Compound; Symmetry; System; Theory; Result
Mg2Cd3Se2Te3; I-4m2; (100) surface, 6.7 Å film; DFT (PBEsol); ionization potential (IP) 5.53 eV
tetragonal Y₄Ga₂N (001) surface; I4/mmm; 22.3 Å thick film; DFT (LDA); theoretical E_gap 0.00 eV